Simulation summary

Crystal  Symmetry  Case  Functional  Remark  Result
boron nitride (BN)  F4̄3m  N-site F (F_N), neutral charge state  r²SCAN + T-matrix  not checked against measurements; rough, as a distortion around the defect is nearly unstable  resonant phonon-scattering frequency 5.0 THz
substitutional Sb on one Si site 1.4 Å below the Si-terminated NiSi₂(111) surface  -  -  rev-vdW-DF2  metastable, as the impurity lies lower away from the site  height of Sb above the clean surface's top atoms -1.35 Å; displacement of Sb from the lattice site 0.09 Å; distance from Sb to the nearest Ni 2.44 Å; distance from Sb to the nearest Si 2.80 Å; Bader charge of Sb 0.29 e; largest displacement of a host atom 0.23 Å
breaking of the In–O bond in the [In(OH)₃-OSi(OH)₃]⁻ cluster model of indium silicate by aqueous HF₂⁻  -  3 extra explicit H2O, [etchant] = 1 M, incoming ligand coordinates to the metal first  ωB97M-V/SMD//B3LYP-D4  this method missed its lab check; continuum solvation is poor at so high a charge; includes the metal's uptake of water; the metal may hold too few waters; forms with a further bridge, which can be much lower, were left out  Gibbs energy of the reactant complex relative to the separated reactants (25 °C) -2.2 kJ/mol; Gibbs energy of the first transition state relative to the separated reactants (In-F forms, 25 °C) 8.1 kJ/mol; Gibbs energy of the first intermediate relative to the separated reactants (with the bond whole and a new group other than water on the metal, 25 °C) -18.7 kJ/mol; Gibbs energy of the second transition state relative to the separated reactants (In-F forms, 25 °C) -16.2 kJ/mol; Gibbs energy of the second intermediate relative to the separated reactants (with the bond whole and a new group other than water on the metal, 25 °C) -28.6 kJ/mol; Gibbs energy of the third transition state relative to the separated reactants (2 H transfers, 25 °C) -4.3 kJ/mol
gaseous Ta(O)Me2⁺  -  singlet, cation of: dimethyloxotantalum  ωB97X-D3(BJ)  -  Ta-O distance 1.675 Å; Ta-C distance (center to ligand) 2.090 Å; C-Ta-C angle 101 degrees; C-Ta-O angle 101 degrees
polar orthorhombic (Pca21) ZrO₂ with N on 3.12% of the anion sites and compensating vacancies on 1.56% of the O sites  -  zero external stress, Zr₃₂O₆₁N₂ periodic cell, one domain, index 1 for the long axis and 3 for the polar axis, pointing along P relative to fluorite  DFT (PBEsol)  not checked against measurements  piezoelectric constant e33 -1.19 C/m²; piezoelectric constant e31 -1.24 C/m²; piezoelectric constant e32 -1.56 C/m²; piezoelectric constant e15 -0.19 C/m²; piezoelectric constant e24 0.74 C/m²
amorphous In-Ga-Zn oxide (In:Ga:Zn = 10:1:1)  -  O atom (bonded to 4 In; 2.88 Å from the defect) at an O vacancy (charge 0; the missing O was bonded to 2 In and 1 Zn; nearest metals In at 1.7 Å, In at 1.9 Å, Zn at 2.1 Å, In at 3.4 Å and In at 3.5 Å)  DFT (r2SCAN)  not checked against measurements; a learned potential made the glass; it may ionize in a larger cell; with the core hole its sign may differ  initial-state O 1s binding-energy shift (relative to its element's mean in the defect-free film) 0.16 eV; initial-state O 1s binding-energy shift (relative to the same atom without the defect) 0.06 eV
amorphous phase of In-Ga-Zn-O with 2:2:1 cation stoichiometry  -  Ga atom (bonded to 4 O at 1.78 to 1.90 Å), non-defective cell, melt-quench realization 4  LAK on r²SCAN geometries  such values missed their lab check; a learned potential made the glass  quadrupole coupling C_Q of ⁷¹Ga -25.9 MHz
HfCoP  Pnma  after r2SCAN structural relaxation, unit cell with b < a < c  HSE06 + Boltzmann transport with a constant relaxation time  the same calculation in r2SCAN missed its lab check on Hall coefficients for a constant mean free path; its Fermi surface is small, so slight doping could change this greatly  ordinary weak-field Hall coefficient at 295 K (negative if electron-like) (field along a) -333 ×10⁻¹⁰ m³/C; ordinary weak-field Hall coefficient at 295 K (negative if electron-like) (field along b) 22.6 ×10⁻¹⁰ m³/C; ordinary weak-field Hall coefficient at 295 K (negative if electron-like) (field along c) 180 ×10⁻¹⁰ m³/C; ordinary weak-field Hall coefficient at 295 K (negative if electron-like) (averaged over directions) -43.4 ×10⁻¹⁰ m³/C
H adatom on clean NiAl(110)  -  θ = 1.08 nm⁻²  r²SCAN+rVV10  -  net Bader charge on the adsorbate -0.45 e; work function change on adsorption -0.06 eV; magnitude of the adsorbate's Hirshfeld spin moment 0.00 μB
amorphous SiO2 with 4.1 OH per nm²  -  RuO4 adsorbed on a full inhibitor layer of trimethoxy(phenyl)silane (bound by SiPh(OMe)3 + H* → SiC8H11O2* + CH4O; 2.1 per nm²), 1.45 nm² cell  transition-state theory on r²SCAN+rVV10  not checked against measurements; one patch of a glass that a learned potential made; the slab has a lower form; with estimated vibrations  Arrhenius activation energy of molecular desorption (250 °C) 0.42 eV; log10 of the prefactor of molecular desorption in s⁻¹ (250 °C) 15.4; log10 of the rate constant of molecular desorption in s⁻¹ (150 °C) 10.4; log10 of the rate constant of molecular desorption in s⁻¹ (250 °C) 11.4; log10 of the rate constant of molecular desorption in s⁻¹ (350 °C) 12.0
tBuOH adsorbed on bare W(110)  -  coverage 0.88 per nm², intact  r²SCAN+rVV10  this method missed its lab check  adsorption energy (negative if bound) -1.21 eV
amorphous InGaZnO4  -  Zn atom (neighbours O at 1.93, 1.98 and 2.02 Å; H at 1.66 Å; nearest metal Ga at 2.89 Å; 1.66 Å from the defect) at interstitial H (charge -1; as H on metal; nearest metals Zn at 1.7 Å, Zn at 1.7 Å, Ga at 2.2 Å, In at 2.8 Å and In at 3.0 Å)  LAK ΔSCF on r²SCAN geometries  not checked against measurements; a learned potential made the glass; usually not the lowest form at this charge; without the cell's charged background, about 0.2 eV higher per unit of positive charge  core-level Zn 2p binding-energy shift (relative to its element's mean in the defect-free film) 0.13 eV
gas-phase reaction [ScCl3]2 → 2 ScCl3  -  -  a collision-limit estimate on ωB97M-V//PBE0-D3(BJ)  not checked against measurements  log10 of an upper bound on the high-pressure rate constant in s⁻¹ (200 °C) -3.2; log10 of an upper bound on the high-pressure rate constant in s⁻¹ (300 °C) 0.6; log10 of an upper bound on the high-pressure rate constant in s⁻¹ (400 °C) 3.3
Mo-doped polar orthorhombic (Pca2_1) ZrO₂ with Mo on 12.5% of the cation sites and compensating vacancies on 6.25% of the cation sites  -  zero external stress, single Zr₂₆Mo₄O₆₄ SQS cell, concerted ferroelectric switching by O migration across the cation layers via Pbcm  HSE06 on r²SCAN+rVV10 geometries  -  calculated band gap (at the transition state) 2.86 eV
zinc-blende SiGe  F-43m  Co on Si's site, an ordered alloy, net spin 1 μB at charge 0 and 2 μB at charge -1  HISS  may be a broken-symmetry spin state; such values missed their lab check  vertical emission energy if radiative (electron capture at charge 0) 0.84 eV; vertical photoionization energy (electron release from charge -1) 1.05 eV; vertical emission energy if radiative (hole capture at charge -1) 0.30 eV; vertical photoionization energy (hole release from charge 0) 0.51 eV
pair of neutral O and Zr atoms in vacuum  -  pair energy minus the sum of the isolated-atom energies, lowest state found  scalar-relativistic PBE0  not checked against measurements  interaction energy (1 Å apart) 35.68 eV; interaction energy (1.1 Å apart) 17.53 eV; interaction energy (1.2 Å apart) 6.657 eV; interaction energy (1.3 Å apart) -0.006 eV; interaction energy (1.4 Å apart) -4.051 eV; interaction energy (1.5 Å apart) -6.398 eV
isolated slab with 3 metal-atom layers built from bulk ferroelectric Pca21 Hf₀.₅Zr₀.₅O₂ in the (111) orientation  -  polar axis c, Hf and Zr in alternate planes, in-plane lattice relaxed, with areas as cut, bare  r²SCAN on r²SCAN+rVV10 geometries  not checked against measurements  energy of the crystal that it was cut from relative to the bulk monoclinic (P21/c) phase 54.6 meV per cation; vacuum level at the polarization's positive face minus that at its negative face -1.20 eV
amorphous Si₃N₄ surface with 4.3 NH₂ nm⁻² and 4.3 NH nm⁻²  -  reaction [CHO2]* + Hf(NMe2)4 → NMe2* + [CHO2]Hf(NMe2)3 (Hf(NMe2)4 = tetrakis(dimethylamido)hafnium) at a full inhibitor layer of HCOOH (bound by HCOOH + NH2* → CHO2* + NH3; 4.3 per nm²), 1.16 nm² surface unit cell  r²SCAN+rVV10  not checked against measurements; its edge-sharing tetrahedra may be unusually reactive; one patch of a glass that a learned potential made; other bonds change too; the slab has a lower form  reaction energy (from the separated reactants to the adsorbed products) -2.14 eV; reaction energy (from the separated reactants to the separated products) -0.54 eV
acac ligand loss from adsorbed Rh(acac)(CO) to give Rh(CO)* and acac* on Rh(211)  -  acac: acetylacetonate  r²SCAN+rVV10//rev-vdW-DF2  this method puts whole depositions too far uphill; the slab's lower magnetic state isn't used  reaction energy (each species adsorbed separately) -0.19 eV
CoSi2  Fm-3m  interstitial P  DFT (PBEsol)  not checked against measurements; a host atom left its site as it relaxed  formation energy relative to that of P's most stable site (extreme Co-rich limit, where a native defect costs no energy) 1.23 eV; formation energy relative to that of P's most stable site (extreme Si-rich limit, where a native defect costs no energy) 1.20 eV; formation energy relative to that of P's most stable site (chemical potentials midway between their two extremes) 1.02 eV
a-In-Ga-Zn-O (In:Ga:Zn = 2:3:1) containing an H_i defect  -  -  DFT (r2SCAN)  a learned potential made the glass; not checked against measurements; leaves out levels buried in the valence band; some of its traps are shallow in r2SCAN, and may ionise in a larger cell  standard deviation over sites of the filled Kohn-Sham defect level (charge -1, as a hydroxyl beside two trapped electrons) 0.44 eV
free-standing (111) slab of monoclinic (P21/c) HfO₂ with 5 cation layers  -  double-sided HF adsorption, 1 per side per 49 Å² cell  r²SCAN+rVV10  not checked against measurements  mean bond length of O bound to 4 cations (at the surface) 2.19 Å; mean Bader charge of O bound to 4 cations (at the surface) -1.34 e; mean bond length of OH bound to 2 cations (at the surface) 2.12 Å; mean Bader charge of OH bound to 2 cations (at the surface) -0.65 e
the gas-phase ligand exchange RhCl(PF3)2 + SiH3N(CH3)2 → Rh(N(CH3)2)(PF3)2 + SiH3Cl  -  -  collision-limit rate theory on r²SCAN-D4//ωB97X-D3(BJ)  not checked against measurements; no saddle was found, and the real rate may be far lower  log10 of an upper bound on the rate constant in cm³ molecule⁻¹ s⁻¹ (100 °C, high-pressure limit) -11.8; log10 of an upper bound on the rate constant in cm³ molecule⁻¹ s⁻¹ (200 °C, high-pressure limit) -11.5; log10 of an upper bound on the rate constant in cm³ molecule⁻¹ s⁻¹ (300 °C, high-pressure limit) -11.4; log10 of an upper bound on the rate constant in cm³ molecule⁻¹ s⁻¹ (400 °C, high-pressure limit) -11.2
amorphous quaternary In-Sn-Zn-O oxide, In:Sn:Zn = 3:1:2 by atom count  -  -  DFT (r2SCAN)  a learned potential made the glass; not checked against measurements  share of O atoms with coordination number 3 32 %; share of O atoms with coordination number 4 67 %; share of O atoms with coordination number 5 1 %
Pt(111) (clean surface)  -  reaction aniline → NHPh* + H* (by N-H scission), 1.07 nm² surface unit cell  r²SCAN+rVV10  this method missed its lab check on barriers; its electronic state is in doubt  activation barrier (from the adsorbed state) 1.08 eV; transition-state energy (relative to the separated reactants) -1.59 eV
Si(100)-(2×1) surface made up of H–Si–Si–NH₂ dimers with all NH₂ groups on one side of the row  -  band of the symmetric Si-C stretch of CH3 bonded to Si (mixed with the bend of NH bonded to two Si; one mode per cell) at the reacting site after the step N-H* + SiMe3(NMe2) → N-SiMe3* + HNMe2, 1.2 nm² supercell  DFT (PBEsol)  the product may have lower forms  mean length of the stretching bonds 1.876 Å
CH₃CHCH* → CH₃CCH* + H* on the N-terminated ε-TaN(101̄1) surface  -  -  harmonic transition-state theory on rev-vdW-DF2  this method missed its lab check on barriers  log10 of the forward rate constant in s⁻¹ (200 °C) 9.5; log10 of the forward rate constant in s⁻¹ (300 °C) 10.3; log10 of the forward rate constant in s⁻¹ (400 °C) 10.8; log10 of the backward rate constant in s⁻¹ (300 °C, per site at unit coverages) 2.0
the gas-phase dissociative ionization e⁻ + SiPhCl2 → SiPhCl⁺ + Cl + 2 e⁻  -  -  B2GP-PLYP-D3(BJ)//ωB97X-D3(BJ)  not checked against measurements  thermochemical threshold energy at 0 K 11.33 eV
ordered inverse spinel dizinc stannate  P4₁22  interstitial Na atom (Naᵢ), optimal growth conditions for doping, Na at -1.57 eV on a chemical-potential scale where the pure element is 0  r²SCAN with HSE06 band edges  a lower state may be missing; not checked against measurements  formation energy with Fermi level at valence band top (charge +1) -0.99 eV; formation energy with Fermi level in mid gap 0.64 eV
(0001) face of 4H-SiC with each surface silicon capped by a single hydrogen atom  -  band of the symmetric C-H stretch of CH3 bonded to Si (3 modes per cell) at the reacting site after the step Si-H* + SiMe3(NMe2) → Si-SiMe3* + HNMe2, 1.0 nm² supercell  rev-vdW-DF2  the product may have lower forms  harmonic wavenumber (intensity-weighted mean) 2928 cm-1
gaseous AlCl2(NSi2H6)  -  name: dichloro(disilylamido)aluminium  ωB97M-V//ωB97X-D3(BJ)  -  Al 3p share of the extra electron's orbital in the relaxed anion 34 %; Al 3s share of the extra electron's orbital in the relaxed anion 33 %; Cl 3p share of the extra electron's orbital in the relaxed anion 15 %; N 2p share of the extra electron's orbital in the relaxed anion 4 %; share of the extra electron's orbital in the relaxed anion that lies outside the free atoms' occupied shells 7 %; root-mean-square radius of the extra electron's orbital in the relaxed anion 2.0 Å
gaseous SiH3(NCO)  -  name: (isocyanato)silane  PBE0-D3(BJ)//ωB97X-D3(BJ)  not checked against measurements  vertical ionization energy 10.91 eV; adiabatic ionization energy 10.66 eV